Calculated properties

formula  symmetry  functional  absorption of a small sphere in water (400 to 700 nm) [μm²/μm³]  absorption of a small sphere in water (700 to 1350 nm) [μm²/μm³]
hexagonal Hf$_{4}$GaC$_{2}$Bi  P$\bar{6}$m2, no. 187  r²SCAN  18  5.2
hexagonal Ni$_{6}$Zn$_{2}$Ge  P$\bar{6}$2m, no. 189  r²SCAN  23  5.3
hexagonal Sr$_{3}$Rh$_{4}$Al$_{12}$  P6$_{3}$/mmc, no. 194  r²SCAN  11  6.5
hexagonal Hf$_{3}$NiPd$_{2}$Al$_{3}$  P$\bar{6}$2m, no. 189  r²SCAN  13  3.8
orthorhombic Ba$_{2}$Pd$_{2}$Ag  Immm, no. 71  r²SCAN  20  7.8
hexagonal AgNi$_{2}$AuO$_{4}$  P$\bar{6}$m2, no. 187  r2SCAN+U  14  20
Tc3NiP4  Pm  r²SCAN  10  3.2
tetragonal Mg$_{2}$Rh$_{4}$GaSn  P4/mmm, no. 123  r²SCAN  18  5.7
orthorhombic Y$_{2}$CoGe$_{4}$  Amm2, no. 38  r²SCAN  12  6.6
trigonal K$_{3}$Sr(BO$_{3}$)$_{2}$  P$\bar{3}$m1, no. 164  r²SCAN  0.14  6.3
tetragonal Ti$_{5}$NiPd$_{4}$  P4/mmm, no. 123  r²SCAN  17  5.5
rhombohedral Zr$_{3}$Ru$_{4}$Zn  R$\bar{3}$m, no. 166  r²SCAN  8.5  5.8